K2LiP in Cmcm; HSE06; computed smallest valence-to-conduction band gap at the same k-point: 1.816 eV